First-principles data

homogeneous gas reaction MoO2Br2 + SiCl3 → MoO2Br + SiBrCl3 (abstraction route) by CCSD(T)//ωB97X-D3(BJ) (remark: the same calculation in ωB97M-V missed its lab check on transition metals' reaction enthalpies) => ΔH_rxn at 298 K -35.1 kJ/mol
gas-phase reaction In(iPr-amd)3 + H2O → In(OH)(iPr-amd)2 + HiPr-amd, iPr-amd: N,N'-diisopropylacetamidinato by ωB97M-V//PBE0-D3(BJ) (remark: not checked against measurements) => enthalpy of reaction at 298 K 52.5 kJ/mol, Gibbs energy change on reaction at 298 K and 1 bar 27 kJ/mol, Gibbs energy change on reaction at 500 K and 1 bar 9 kJ/mol, Gibbs energy change on reaction at 700 K and 1 bar -9 kJ/mol
gas-phase reaction GaH2(OtBu) → GaH + tBuOH by ωB97M(2)//PBE0-D3(BJ) (remark: not checked against measurements) => enthalpy of reaction at 298 K 130.9 kJ/mol
gas-phase reaction ZrF3 → ZrF2 + F by r2SCAN-D4//PBE0-D3(BJ) (remark: not checked against measurements; a ground state's spin is unsure) => enthalpy of reaction at 298 K 670.2 kJ/mol
the gas-phase reaction WCl6 + H2O → WCl5(OH) + HCl by PBE0-D3(BJ) (remark: not checked against measurements) => enthalpy of reaction at 298 K -4.0 kJ/mol, ΔS_rxn at 298 K and 1 bar 24 J/(mol K)
the gas-phase reaction HfCl4 + Si(OCH3)(OSiH3)3 → Hf(CH3O)Cl3 + SiCl(OSiH3)3, second reactant: a molecular model of a methoxy group; surface modeled: silica by ωB97M-V//ωB97X-D3(BJ) (remark: not checked against measurements) => ΔH_rxn at 298 K 12.4 kJ/mol, free enthalpy of reaction ΔrG at 100 °C and 1 bar 4.9 kJ/mol, free enthalpy of reaction ΔrG at 200 °C and 1 bar 3.3 kJ/mol, free enthalpy of reaction ΔrG at 300 °C and 1 bar 1.7 kJ/mol, free enthalpy of reaction ΔrG at 400 °C and 1 bar 0.3 kJ/mol
gas-phase reaction Ir(acac)(COD) + SiH4 → IrH(SiH3)(acac)(COD), acac: acetylacetonate, cod: 1,5-cyclooctadiene by ωB97M-V//ωB97X-D3(BJ) (remark: this method missed its lab check on transition metals' reaction enthalpies) => ΔH_rxn at 298 K -40.6 kJ/mol, free enthalpy of reaction ΔrG at 100 °C and 1 bar 12.0 kJ/mol, free enthalpy of reaction ΔrG at 200 °C and 1 bar 26.6 kJ/mol, free enthalpy of reaction ΔrG at 300 °C and 1 bar 41.1 kJ/mol, free enthalpy of reaction ΔrG at 400 °C and 1 bar 55.4 kJ/mol
gas-phase reaction AlCpI2 → AlCp + I2 by PBE0-D3(BJ) (remark: not checked against measurements) => enthalpy of reaction at 298 K 308.4 kJ/mol, ΔS_rxn (298 K, 1 bar) 127 J/(mol K)
gas-phase reaction HCl + Si(NH2)4 → NH3 + SiCl(NH2)3, second reactant: a molecular model of an amino group; surface modeled: silicon nitride by r2SCAN-D4//ωB97X-D3(BJ) (remark: not checked against measurements) => ΔH_rxn at 298 K -43.3 kJ/mol
gas-phase reaction Nb(N(CH3)2)5 → NbH(N(CH3)2)4 + CH3NCH2 by RPBE//PBE0-D3(BJ) (remark: not checked against measurements) => enthalpy of reaction at 298 K 81.0 kJ/mol
gas-phase ligand exchange Pt(MeCp)(CH3)3 + AlH3 → PtH(MeCp)(CH3)2 + AlH2(CH3) by ωB97M-V//ωB97X-D3(BJ) (remark: not checked against measurements) => ΔH_rxn at 298 K -59.8 kJ/mol, free enthalpy of reaction ΔrG at 100 °C and 1 bar -69.8 kJ/mol, free enthalpy of reaction ΔrG at 200 °C and 1 bar -72.6 kJ/mol, free enthalpy of reaction ΔrG at 300 °C and 1 bar -75.3 kJ/mol, free enthalpy of reaction ΔrG at 400 °C and 1 bar -78.1 kJ/mol
gas-phase reaction Rh(cod)Cp → Rh(cod) + Cp, cod: 1,5-cyclooctadiene by ωB97M(2)//PBE0-D3(BJ) (remark: not checked against measurements; far from the other functionals) => enthalpy of reaction at 298 K 436.0 kJ/mol
gas-phase reaction SiCl3(CH2CH2CH3) + Si(OH)(CH3)(OSiH3)2 → Si(CH3)(OSiH3)2(OSiCl2(CH2CH2CH3)) + HCl, second reactant: a molecular model of a silanol beside a methyl; surface modeled: a low-k organosilicate by ωB97M-V//ωB97X-D3(BJ) (remark: not checked against measurements) => ΔH_rxn at 298 K -47.6 kJ/mol, free enthalpy of reaction ΔrG at 100 °C and 1 bar -22.9 kJ/mol, free enthalpy of reaction ΔrG at 200 °C and 1 bar -15.9 kJ/mol, free enthalpy of reaction ΔrG at 300 °C and 1 bar -8.8 kJ/mol, free enthalpy of reaction ΔrG at 400 °C and 1 bar -1.7 kJ/mol
gas-phase ligand exchange Pt(MeCp)(CH3)3 + AlI3 → Pt(MeCp)(CH3)2I + Al(CH3)I2 by PBE0-D3(BJ)//ωB97X-D3(BJ) (remark: not checked against measurements) => ΔH_rxn at 298 K 11.8 kJ/mol
gas-phase oxidative addition RhCp + H2 → RhH2Cp by PW6B95-D3(BJ)//ωB97X-D3(BJ) (remark: the same calculation in ωB97M-V missed its lab check on transition metals' reaction enthalpies) => ΔH_rxn at 298 K -101.7 kJ/mol
bimolecular gas-phase exchange MoO2Br2 + SiH2I2 → MoO2BrI + SiH2BrI by r2SCAN-D4//ωB97X-D3(BJ) (remark: not checked against measurements) => ΔH_rxn at 298 K -5.1 kJ/mol
gas-phase reaction HN(CH3)2 + SiF(OSiH3)3 → HF + Si(OSiH3)3(N(CH3)2), second reactant: a molecular model of a fluoride; surface modeled: silica by PBE0-D3(BJ)//ωB97X-D3(BJ) (remark: not checked against measurements) => ΔH_rxn at 298 K 73.6 kJ/mol
gas-phase reaction cyclo[CH2CH2CH2CH2CH2CH2CHCH] → cyclo[CH2CH2CH2CHCHCH2CHCH] + H2 by PBE0-D3(BJ) (remark: not checked against measurements) => enthalpy of reaction at 298 K 120.8 kJ/mol, ΔS_rxn (298 K, 1 bar) 123 J/(mol K)
gas-phase reaction MoF6 → MoF5 + F by RPBE//PBE0-D3(BJ) => enthalpy of reaction at 298 K 388.4 kJ/mol
gas-phase reaction Cu(P(CH3)3)Cp → Cu(P(CH3)3) + Cp by rev-vdW-DF2//PBE0-D3(BJ) (remark: not checked against measurements) => enthalpy of reaction at 298 K 339.2 kJ/mol
gas-phase reaction CH3CH(CH3)NC(CH3)NC(CH3)CH3 → CH3CH(CH3)NCCH2 + CH3C(CH3)NH by rev-vdW-DF2//PBE0-D3(BJ) (remark: not checked against measurements) => enthalpy of reaction at 298 K 124.0 kJ/mol
gas-phase reaction Zr(CH3O)(MeCp)2(CH3) → Zr(HCHO)(MeCp)2 + CH4 by r2SCAN+rVV10//PBE0-D3(BJ) (remark: not checked against measurements) => enthalpy of reaction at 298 K 78.9 kJ/mol
homogeneous gas reaction RhCl(CO)2 + CH3 → Rh(CO)2 + CH3Cl (abstraction route) by r2SCAN-D4//ωB97X-D3(BJ) (remark: the same calculation in ωB97M-V missed its lab check on transition metals' reaction enthalpies) => ΔH_rxn at 298 K 61.7 kJ/mol
gas-phase reaction Si(nPr)(OMe)3 → SiH(nPr)(OMe)2 + HCHO by r2SCAN-D4//PBE0-D3(BJ) (remark: not checked against measurements) => enthalpy of reaction at 298 K 211.5 kJ/mol